DFT results

We ran r2SCAN on a film with its surfaces parallel to the (100) planes of Ca1 Ga1 Ir2 Si1 (thickness ≈ 8 Å, indices referred to the ordered cell, Sr substituted for the outermost Ca) (remark: doubtful) and found that its N(E) within ~0.2 eV of EF is 0.411 states/eV per atom.